| formula | space group | system | theory | remark | result |
|---|---|---|---|---|---|
| InGaPSb | P3m1, no. 156 | tellurium-for-antimony substitution, substituted fraction x = 1/9 | HSE06 | - | calculated widest band gap in the vicinity of the Fermi level 0.555 eV; calculated energy separation between the highest filled and lowest empty states 0.000 eV |
| Cu4InGaAl2S8 | Amm2, no. 38 | - | r2SCAN | - | average electron effective mass 0.22 m_0 |
| RbKNaSb | P-3m1 | (10-10) surface, 9.7 Å film | r2SCAN+SOC | doubtful: it includes the strain energy of another functional's geometry | surface energy 0.44 J/m^2 |
| BaLa2O4 | Fd-3m | Hf substituting for La, 1 in 8 | vdW-DF | - | calculated widest band gap in the vicinity of the Fermi level 3.576 eV; calculated energy separation between the highest filled and lowest empty states 0.000 eV |
| Fe2Sb2SeS | P-1, no. 2 | - | MS-PBEl | - | calculated electronic band gap 0.81 eV |
| ordered Mg0.75Zn0.25O | C2/c, no. 15 | indium-for-zinc substitution, substituted fraction x = 1/4 | r2SCAN | - | a-axis lattice constant 10.49 Å; b-axis length 6.051 Å; unit-cell parameter c 5.240 Å; doped-site bond distance d_avg, averaged over the 6 nearest neighbours 2.235 Å; relative change in mean atomic volume 4.214 % |
| Sr3SiO5 | P4/ncc | Ca substituting for Sr (6-fold site), 1 in 12 | SevenNet-0 (machine-learned potential) | - | substitution energy E_sub -0.14 eV |
| TiTaCo3Cu | R3m, no. 160 | zirconium-for-titanium substitution, substituted fraction x = 1/4 | HSE06 | doubtful: the cells may differ in a second way, such as a distortion that only some of them made, so their differences needn't come from the stated change | density of states within about 0.4 eV of the Fermi energy 0.590 states/eV per atom |
| Ag2Cu5(11-20) surface | R-3m, no. 166 | film thickness 4.0 Å | r2SCAN | - | surface energy 1.39 J/m^2 |
| yttria | - | film, in (001) orientation,, thickness ≈ 13 Å, Gd substituted for the outermost Y | HSE06 | - | maximum local spin moment 6.873 μB |
| Au6CuAgSn6 | R3, no. 146 | - | HSEsol | - | calculated electronic band gap 0.00 eV |
| LaIrCoO6 | P312 | (11-20) surface, 10.1 Å film | r2SCAN | doubtful | magnetic moment per atom 0.22 μ_B/atom |
| Ir2Cu2S3O3 | Cm | - | r2SCAN | - | mean interatomic distance between oxygen and its 3 nearest neighbouring atoms 2.000 Å; mean interatomic distance between sulfur and its 3 nearest neighbouring atoms 2.277 Å |
| SrMg2Sb2O8 | P-3, no. 147 | - | PBEsol | - | calculated electronic band gap 2.25 eV |
| PtNi2Si3 | R3m, no. 160 | aluminum-for-silicon substitution (site 1 of 3), substituted fraction x = 1/12 | r2SCAN | - | substitution energy E_sub -0.64 eV |
| Al5S8 | F-43m | P substituting for S (3-fold site), 1 in 32 | LDA | doubtful: it includes the strain energy of another functional's geometry | substitution energy E_sub 0.94 eV |
| MgGa2Se2Te2 | P1, no. 1 | - | HSE06 | - | calculated widest band gap in the vicinity of the Fermi level 2.420 eV; calculated energy separation between the highest filled and lowest empty states 2.420 eV |
| SrPd2Bi | R-3m, no. 166 | phosphorus-for-bismuth substitution, substituted fraction x = 1/8 | r2SCAN+SOC | - | substitution energy E_sub -0.24 eV |
| Zr3PtPd2Al3 | P31m | - | PBEsol | - | density of states within about 0.4 eV of the Fermi energy 0.654 states/eV per atom |
| HfAgZn | P-6m2 | (11-20) surface, 11.3 Å film | PET-MAD-S 1.6 (machine-learned potential) | - | surface energy 1.67 J/m^2 |
| Zr2TiTe6 | - | nanosheet | BEEF-vdW | - | work function φ 5.16 eV |
| PbCdBr2I2 | C2/m, no. 12 | - | rVV10 | - | Hill shear modulus 7.77 GPa; isotropic Young's modulus in the Voigt–Reuss–Hill (VRH) scheme 20.50 GPa; Poisson's ratio (Voigt–Reuss–Hill average) 0.318 |
| ZrRuPdGa | I-4m2, no. 119 | - | PBEsol | - | E_form -0.65 eV atom⁻¹ |
| Mo4CoGaSe8 | F-43m, no. 216 | - | PET-OMat-S (machine-learned potential) | - | Hill shear modulus 38.58 GPa; isotropic Young's modulus in the Voigt–Reuss–Hill (VRH) scheme 102.1 GPa; C11 143.2 GPa; C12 72.46 GPa; C44 40.91 GPa; highest Gamma-point phonon wavenumber of the calculated cell 368.9 1/cm |
| K2LiAlH6 | Fm-3m, no. 225 | - | r2SCAN | - | E_form -0.36 eV atom⁻¹ |
| AcHO2(100) surface | P2_1, no. 4 | film thickness 4.2 Å | HSE06 | - | z_max − z_min of the slab's atomic positions 4.088 Å; minimum distance between any two atoms 0.959 Å |
| Ta2CrPd9 | P4/mmm, no. 123 | neutral boron interstitial defect, 24 atoms per supercell, pure elements as reference | vdW-DF2 | doubtful: it includes the strain energy of another functional's geometry | formation energy 2.42 eV |
| bismuth oxyselenide | I4/mmm, no. 139 | tellurium-for-selenium substitution, with 7.69% tellurium | r2SCAN+D3(BJ)+SOC | - | calculated widest band gap in the vicinity of the Fermi level 0.545 eV; calculated energy separation between the highest filled and lowest empty states 0.545 eV |
| PrCd2(11-20) surface | P6/mmm, no. 191 | film thickness 10.2 Å | PBEsol | - | mean nearest-neighbour distance 2.970 Å; z_max − z_min of the slab's atomic positions 7.875 Å; minimum distance between any two atoms 2.885 Å |
| MgCu2SiS2Se2(110) surface | Fmm2, no. 42 | film thickness 5.5 Å | PBEsol | - | calculated electronic band gap 1.50 eV |
| NiCu | - | film, in (001) orientation,, thickness ≈ 12 Å, Ru substituted for the outermost Cu | mBEEF | - | density of states within about 0.2 eV of the Fermi energy 0.716 states/eV per atom; spin polarisation near the Fermi level -55.19 %; maximum local spin moment 1.882 μB |
| MgCd2HgTe4 | I-42m | - | r2SCAN+D3(BJ)-ATM | - | calculated widest band gap in the vicinity of the Fermi level 1.212 eV; calculated energy separation between the highest filled and lowest empty states 1.212 eV |